- Hf3S4Se2 (P31m, no. 157): rVV10 V/N 23.8 Å^3/atom
- Ni2CuIn (I4/mmm), (100) surface, 7.7 Å film: r2SCAN mean NN distance 2.506 Å, film thickness measured between the outermost atomic centers 6.276 Å, min. internuclear distance 2.455 Å
- WC-type niobium mononitride (P-6m2, no. 187), iron replacing niobium, substituted fraction x = 1/18: r2SCAN lattice constant a 2.949 Å, c 2.860 Å, average distance from the dopant site to its 6 nearest neighbors 2.269 Å, relative change in mean atomic volume -0.793 %
- NaBaNb2O6 (P4/mmm, no. 123): PBEsol formation energy -2.78 eV atom⁻¹
- lutetium orthoaluminate (Imma, no. 74), indium replacing aluminum, substituted fraction x = 1/8: PET-OMat-S (machine-learned potential) substitution energy 5.27 eV
- ScMnAl (Imma, no. 74), neutral scandium on the aluminum site, relative to the pure elements, supercell of 36 atoms: HSE06 (remark: doubtful: it includes the strain energy of another functional's geometry) energy of formation -15.28 eV
- CuGePS (R3m, no. 160): PBEsol bulk modulus K 88 GPa
- Sc5Te2 (Cmcm, no. 63): LDA average DOS within approximately ±0.4 eV of the Fermi level 1.071 states/eV per atom